Calculated properties

rSCAN predicts that Mg3ZnCd2S3Se3 [P31m] has a theoretical band gap Eg of 2.18 eV.
PW91 predicts that the (110) facet of half-Heusler HfNiSi (slab thickness = 4.0 Å) has a theoretical band gap Eg of 0.26 eV.
DFT-PBE gives the (100) facet of tetragonal CaMnSi [#129] (slab thickness = 7.9 Å) a theoretical band gap Eg of 0.00 eV.
DFT-PBE gives rhombohedral Al₂AsSb [#160] a theoretical band gap Eg of 0.41 eV.
rVV10 predicts that a sheet of MoSTe [Cm] (2 layers) has a theoretical band gap Eg of 0.80 eV.
hybrid DFT (HSE06) gives diamond cubic silicon a theoretical band gap Eg of 1.28 eV. When it is measured, the band gap is 1.12 eV (cubic, 298 K).
HSE06@PBE predicts that the (001) facet of orthorhombic ZnSn₂O₅ [#63] (slab thickness = 10.4 Å) has a theoretical band gap Eg of 2.21 eV.
HSE06@PBE gives orthorhombic Na₂PdAs₂ [#63] (remark: doubtful: the step to a band edge, which was taken from another method's bands, may not hold here) a theoretical band gap Eg of 1.04 eV.
DFT (r2SCAN) gives the (010) surface of NaY2ScS4 [C2/m] (9.7 Å film) a theoretical band gap Eg of 0.00 eV.
hybrid DFT (HSE06) gives trigonal SrCdSnH₂ [#156] (remark: doubtful: the step to a band edge, which was taken from another method's bands, may not hold here) a theoretical band gap Eg of 0.00 eV.
DFT-PBE gives the (010) facet of orthorhombic Ga₂InP₂As [#44] (slab thickness = 18.0 Å) a theoretical band gap Eg of 0.63 eV.
PBE0@PBE predicts that the (112̄0) facet of α-germanium telluride [#160] (slab thickness = 4.2 Å) has a theoretical band gap Eg of 1.44 eV. Experimentally, bulk GeTe (R3m) has an optical gap of 0.8 eV (crystalline, approximate absorption edge, probably Burstein-shifted above the true gap).
DFT-PBEsol predicts that the (001) facet of cubic ScGaN₂ [#227] (slab thickness = 4.4 Å) has a theoretical band gap Eg of 1.54 eV.
DFT (r2SCAN) predicts that the (001) facet of orthorhombic Pb₃SSe₂ [#71] (slab thickness = 19.6 Å) has a theoretical band gap Eg of 0.57 eV.
DFT-PBE gives the (11-20) surface of alpha-LiGaO2 [R-3m] (5.8 Å film) a theoretical band gap Eg of 2.56 eV. Experimentally, bulk LiGaO2 (orthorhombic, Pna21) has a band gap of 5.6 eV.
PBE+D3(BJ) predicts that cubic Ag₈S₃O [#216] has a theoretical band gap Eg of 1.22 eV.